Computed values

Task: estimate the ωB97M-V/SMD//B3LYP-D4 result for the second transition state in the aqueous cleavage of the Ti-N bond of TiF3-NHTi(OH)3 (a cluster model of the oxidised surface of a nitride of Ti) by HO2⁻ (keeping its O-O bond) (3 further explicit waters, etchant at 1 mol/L, a path on which the metal first binds the new group; at this point: H transfer).
Answer: Ti–N(leaving group) Wiberg bond index 0.42, central Ti atomic charge (IAO) 1.56 e and IAO charge q(N) of the leaving atom -0.95 e

Q: What does LAK with a full core hole on r²SCAN geometries give for an O atom (of a hydroxyl; neighbours Ga at 1.90 Å (which has 5 O), Ga at 2.10 Å (6 O); H at 0.973 Å; 0.97 Å from the defect) at interstitial H (charge +1; as a hydroxyl; nearest metals Ga at 2.3 Å, Ga at 2.6 Å, Ga at 2.7 Å, Ga at 2.7 Å and Ga at 2.9 Å) in amorphous Ga2O3 (1 eV broadening, energy scale calibrated to ZnO's measured peak) (remark: not checked against measurements; a learned potential made the glass)?
A: The σ_peak (O K-edge absorption, 1st of 2 peaks) is 1.88 Mb and the O K-edge XANES peak height (absolute cross section, 2nd of 2 peaks) is 1.05 Mb.

Q: What does optB86b-vdW on r²SCAN geometries give for Ag diffusion via vacancies in NbSi2 (space group P6222, #180) (Si sublattice, paired with V_Si, rich limits at the elemental references or the onset of spontaneous vacancy formation, other compounds not considered) (remark: the same calculation in r2SCAN missed its lab check; diffusion in real samples may be far faster)?
A: The Nb-rich activation energy for diffusion via equilibrium vacancies is 2.31 eV and the Si-rich activation energy for diffusion via equilibrium vacancies is 3.11 eV.

Q: What does r²SCAN+rVV10 give for a surface Al atom (bonded to 4 O; 3.0 Å below the adsorbate-free surface's top heavy atom) beside reacted Zr(NEtMe)4 (turned into C12H33N4Zr (with H from the slab, on O)) on amorphous Al2O3 with 7.2 OH groups/nm² (adsorbate coverage of 0.45 per nm²) (remark: one small patch, and a learned potential made the glass; the surface is metastable, as it has a lower form; other products may be lower)?
A: The smallest bonded Al–O distance is 1.74 Å and the maximum Al–O bond length is 1.81 Å.